Computed values

HSE06 run on tetragonal scheelite BiVO4 finished: computed widest band gap in the vicinity of the Fermi level = 3.289 eV, computed HOMO-LUMO energy gap ΔE_HL = 3.289 eV